When a Si atom (bonded to 3 Cl and Si; one of 2 alike) of intact adsorbed Si2Cl6 on bare Ru(0001) (coverage 0.99 per nm²) is calculated with r2SCAN ΔSCF on r2SCAN+rVV10 geometries (remark: its lab check passed, but had no case like this; at best metastable, as a reacted form is lower), the core-level Si 2p3/2 binding energy (from the Fermi level, calibrated to one measured line) is 102.92 eV.